1. Al adatom on a free-standing 1H-NbS₂ monolayer with a V_S2 column vacancy (top and bottom S of the same column missing): RPBE on rev-vdW-DF2 geometries (remark: not checked against measurements) barrier to cross the sheet from its landing position 1.57 eV
2. single Ag atom on suspended single-layer GaSe with one V_Se in the top face: rev-vdW-DF2 on r2SCAN+rVV10 geometries (remark: not checked against measurements; from below, a trap on the path costs more to leave) activation energy for passing through the sheet from above, starting from the landing site 1.59 eV, permeation barrier through the sheet from the lower side, relative to the adsorption site where the atom lands 0.55 eV
3. one V atom on free-standing monolayer 1H-MoS2 with two neighbouring S vacancies in the upper face: r2SCAN+rVV10 (remark: not checked against measurements; from below, a trap on the path costs more to leave) activation energy for passing through the sheet from above, starting from the landing site 2.59 eV, permeation barrier through the sheet from the lower side, relative to the adsorption site where the atom lands 1.27 eV
4. one Mg atom on free-standing graphene with a four-atom hole (one C and its three neighbours): RPBE on r2SCAN+rVV10 geometries (remark: not checked against measurements; leaving the opening costs more) barrier to cross the sheet from its landing position 0.04 eV
5. one W atom on free-standing monolayer 1H-MoSe2 with two neighbouring empty Se columns: r2SCAN+rVV10 (remark: not checked against measurements; a trap on the path costs more to leave; leaving the opening costs more) barrier to cross the sheet from its landing position 0.79 eV
6. Ag adatom on a free-standing 1H-WS₂ monolayer with two neighbouring V_S2 column vacancies, top and bottom S missing in each: HSE06+rVV10 on r2SCAN+rVV10 geometries (remark: not checked against measurements) barrier to cross the sheet from its landing position 3.47 eV
7. K single atom on freestanding 1H-MoS₂ (monolayer) with a 21.8° tilt grain boundary of 5-7 dislocation cores and Mo-Mo bonds: RPBE on r2SCAN+rVV10 geometries (remark: not checked against measurements) barrier to cross the sheet from its landing position 8.16 eV
8. single Mn atom on freestanding monolayer 1H-MoSe₂ with one Mo and three adjacent Se atoms removed from the upper face: HSE06+rVV10 on r2SCAN+rVV10 geometries (remark: not checked against measurements; the top is a crossing of two electronic states; assumes that the spin changes freely; leaving the opening costs more) activation energy for passing through the sheet from above, starting from the landing site 0.11 eV, permeation barrier through the sheet from the lower side, relative to the adsorption site where the atom lands 0.04 eV
9. one Cu atom on free-standing monolayer h-BN with a four-atom hole (one N and its three neighbours) whose 6 rim atoms each carry one H: r2SCAN+rVV10 (remark: not checked against measurements) barrier to cross the sheet from its landing position 0.66 eV
10. single Ta atom on suspended single-layer 1H-MoSe₂ with one V_Se in the top face: RPBE on r2SCAN+rVV10 geometries (remark: not checked against measurements; the path crosses beside the opening; from below, a trap on the path costs more to leave; assumes that the spin changes freely) activation energy for passing through the sheet from above, starting from the landing site 4.09 eV, permeation barrier through the sheet from the lower side, relative to the adsorption site where the atom lands 0.02 eV
11. one Sb atom on free-standing monolayer 1H-WS2 with one S vacancy in the upper face: r2SCAN+rVV10 (remark: not checked against measurements) activation energy for passing through the sheet from above, starting from the landing site 7.96 eV, permeation barrier through the sheet from the lower side, relative to the adsorption site where the atom lands 5.19 eV
12. Ta (single atom) / free-standing pristine 1L 1T-PtSe₂: RPBE on r2SCAN+rVV10 geometries (remark: not checked against measurements) barrier to cross the sheet from its landing position 1.22 eV
13. Mo single atom on free-standing 1L 1T-PtSe₂ with one V_Pt: HSE06+rVV10 on r2SCAN+rVV10 geometries (remark: not checked against measurements; a trap on the path costs more to leave; leaving the opening costs more) activation energy for passing through the sheet from above, starting from the landing site 0.44 eV, permeation barrier through the sheet from the lower side, relative to the adsorption site where the atom lands 3.37 eV
14. Ti adatom on a free-standing 1H-MoS₂ monolayer with a V_S2 column vacancy (top and bottom S of the same column missing): HSE06+rVV10 on r2SCAN+rVV10 geometries (remark: not checked against measurements) barrier to cross the sheet from its landing position 3.74 eV
15. one Ru atom on free-standing monolayer 1H-MoTe2 with one Te vacancy in the upper face: r2SCAN+rVV10 (remark: not checked against measurements; from below, a trap on the path costs more to leave) activation energy for passing through the sheet from above, starting from the landing site 3.09 eV, permeation barrier through the sheet from the lower side, relative to the adsorption site where the atom lands 0.21 eV
16. one Cr atom on freestanding single-layer h-BN with an isolated N monovacancy: r2SCAN+rVV10 (remark: not checked against measurements) activation energy for passing through the sheet from above, starting from the landing site 2.58 eV, permeation barrier through the sheet from the lower side, relative to the adsorption site where the atom lands 2.58 eV
17. one Al atom on free-standing single-layer 1H-MoS₂ with 2 S vacancies at nearest separation across the two faces, at +2% (tensile) biaxial strain: RPBE on r2SCAN+rVV10 geometries (remark: not checked against measurements; a trap on the path costs more to leave) barrier to cross the sheet from its landing position 1.85 eV
18. V adatom on free-standing single-layer hexagonal BN with a four-atom vacancy (one N plus its three nearest neighbours) whose 6 rim atoms are singly H-terminated: RPBE on r2SCAN+rVV10 geometries (remark: not checked against measurements) barrier to cross the sheet from its landing position 1.01 eV
19. Au adatom on a free-standing 1H-NbS₂ monolayer with a V_S2 column vacancy (top and bottom S of the same column missing): RPBE on rev-vdW-DF2 geometries (remark: not checked against measurements; leaving the opening costs more) barrier to cross the sheet from its landing position 1.58 eV
20. single Ga atom on freestanding graphene containing a V6 pore (one missing hexagon): r2SCAN+rVV10 (remark: not checked against measurements; the atom falls into the opening, which then holds it; leaving the opening costs more) barrier to cross the sheet from its landing position 0.00 eV
21. single K atom on suspended single-layer 1H-TaS₂ with one V_S in the top face: r2SCAN+rVV10 on rev-vdW-DF2 geometries (remark: not checked against measurements; noisy, as this method makes the sheet falsely magnetic) activation energy for passing through the sheet from above, starting from the landing site 6.84 eV, permeation barrier through the sheet from the lower side, relative to the adsorption site where the atom lands 6.91 eV
22. single Mo atom on unsupported 1H-phase MoS₂ monolayer with one substitutional O at an upper-face S site: rev-vdW-DF2 on r2SCAN+rVV10 geometries (remark: not checked against measurements; a trap on the path costs more to leave; from below, a trap on the path costs more to leave; assumes that the spin changes freely) activation energy for passing through the sheet from above, starting from the landing site 1.89 eV, permeation barrier through the sheet from the lower side, relative to the adsorption site where the atom lands 1.84 eV
23. single Y atom on suspended single-layer 1H-WS₂ with one V_S in the top face: HSE06+rVV10 on r2SCAN+rVV10 geometries (remark: not checked against measurements) activation energy for passing through the sheet from above, starting from the landing site 7.85 eV, permeation barrier through the sheet from the lower side, relative to the adsorption site where the atom lands 4.83 eV
24. one Ir atom on free-standing monolayer 1H-MoS2 with a vacancy of one Mo and three of its S neighbours (cut from the upper face): HSE06+rVV10 on r2SCAN+rVV10 geometries (remark: not checked against measurements; the top is a crossing of two electronic states; leaving the opening costs more) activation energy for passing through the sheet from above, starting from the landing site 0.09 eV, permeation barrier through the sheet from the lower side, relative to the adsorption site where the atom lands 0.15 eV